Simulation summary

(11-3)-oriented IrNd<sub>2</sub>NaO<sub>6</sub> surface (P2<sub>1</sub>/c), O termination above 2 O
functional: DFT-r2SCAN
outward shift δz of outer O atoms with respect to mid-slab: -0.15 Å